Calculated properties

At the transition-state theory on rev-vdW-DF2//r2SCAN+rVV10 level, the reaction [C7H5O2]* + Ru(tmm)(CO)3 → [C7H5O2]Ru(tmm)(CO)2* + CO (Ru(tmm)(CO)3 = tricarbonyl(trimethylenemethane)ruthenium) at a full inhibitor layer of benzoic acid (bound by PhCOOH + OH* → C7H5O2* + H2O; 3.4 per nm²), less one molecule per cell, on amorphous SiO$_{2}$ film surface with an areal OH density of 4.1/nm² (cell footprint 1.45 nm², gas pressure set to 10 Pa) (remark: not checked against measurements; an unconfirmed saddle; one patch of a glass that a learned potential made; the slab has a lower form; with estimated vibrations) shows a log10 of the site-normalised net rate (s⁻¹) at 150 °C, parallel reactions not considered of -12.7, a log10 of the site-normalised net rate (s⁻¹) at 250 °C, parallel reactions not considered of -10.2 and a log10 of the site-normalised net rate (s⁻¹) at 350 °C, parallel reactions not considered of -8.5.
According to r2SCAN+rVV10, the reaction C4H3S* + H2 → thiophene + H* at a full inhibitor layer of thiophene (bound by thiophene → C4H3S* + ½ H2; 3.9 per nm²) on bare TiN(100) (1.78 nm² cell) has a d$_{TS}$(H–C) of the bond formed in the reaction of 1.41 Å, a H-H separation in the transition state, bond broken in the reaction of 1.00 Å, a d$_{TS}$(S–Ti) of the bond cleaved in the reaction of 2.73 Å, a d$_{TS}$(C–Ti) of the bond cleaved in the reaction of 2.35 Å, a lower bound on the saddle-point imaginary frequency of 897 1/cm and a zero-point correction to the TS energy referenced to the separated reactants of 0.08 eV.
At the transition-state theory on optB88-vdW//r2SCAN+rVV10 level, methoxo(methyl)bis(methylcyclopentadienyl)hafnium adsorbed on Cl-terminated monoclinic HfO$_{2}$(-111) (2.3 terminal and 6.9 bridging Cl nm⁻²) (cell footprint 1.31 nm², gas pressure set to 10 Pa) (remark: not checked against measurements; includes the strain of a crowded layer) shows a base-10 logarithm of the equilibrium fractional coverage of the intact adsorbate at 250 °C, without reactions of -6.6.
At the transition-state theory on optB88-vdW//r2SCAN+rVV10 level, the reaction RuO4 → RuO3* + O* at a full inhibitor layer of (dimethylamino)dimethyl(octyl)silane (bound by SiMe2(nOct)(NMe2) → SiC12H28N* + ½ H2; 1.9 per nm²) on bare (0001) face of ruthenium (cell footprint 1.57 nm², gas pressure set to 10 Pa) (remark: not checked against measurements; an unconfirmed saddle; with estimated vibrations) shows a log10 of the reactive uptake coefficient at 250 °C of 0.0.
At the transition-state theory on rev-vdW-DF2//r2SCAN+rVV10 level, the reaction C5H9O2* → C4H9* + CO2 at a full inhibitor layer of pivalic acid (bound by tBuCOOH → C5H9O2* + ½ H2; 3.4 per nm²) on bare (111) face of copper (supercell area of 1.48 nm²) (remark: r2SCAN+rVV10 missed its lab check on layers' densities and losses; with estimated vibrations) shows an E$_{a}$(forward, 250 °C) in the Arrhenius rate law of 2.73 eV and a log10[k₊ (s⁻¹)] for the forward reaction at 250 °C of -13.2.
According to r2SCAN+rVV10, the reaction Hf(NMe2)4 → C8H23HfN4* + H* (by C-H scission; Hf(NMe2)4 = tetrakis(dimethylamido)hafnium) at a full inhibitor layer of aniline (bound by aniline → C6H6N* + ½ H2; 2.7 per nm²) on bare (110) face of tungsten (supercell area of 1.48 nm²) (remark: not checked against measurements; the inhibitors move aside, over an unknown barrier) has an E(adsorbed products) − E(separated reactants) of -0.86 eV.
At the rev-vdW-DF2//r2SCAN+rVV10 level, the reaction Si-H* + MoCl5 → Si-Cl* + MoHCl4 on H-terminated Si$_{0.5}$Ge$_{0.5}$(100)-(2×1) (one H per dimer atom) (supercell area of 1.22 nm²) (remark: r2SCAN+rVV10 missed its lab check on barriers; one random arrangement of the alloy; the saddle may be that of another motion) shows a ΔE‡ (from the adsorbed state) of 0.59 eV and a saddle-point energy relative to the isolated reactants of -0.21 eV.
At the transition-state theory on rev-vdW-DF2//r2SCAN+rVV10 level, the reaction N-H* + Si(NCO)4 → N-Si(NCO)3* + HNCO on amorphous Si$_{3}$N$_{4}$ with 4.3 NH$_{2}$ and 4.3 NH per 100 Å² of surface (cell footprint 1.16 nm², gas pressure set to 10 Pa) (remark: this method missed its lab check on sticking probabilities; its edge-sharing tetrahedra may be unusually reactive; one patch of a glass that a learned potential made; the slab has a lower form) shows a log10 of the site-normalised net rate (s⁻¹) at 150 °C, parallel reactions not considered of -0.4, a log10 of the site-normalised net rate (s⁻¹) at 250 °C, parallel reactions not considered of -1.1, a log10 of the site-normalised net rate (s⁻¹) at 350 °C, parallel reactions not considered of -1.6 and a log10 of the site-normalised net rate (s⁻¹) at 450 °C, parallel reactions not considered of -2.0.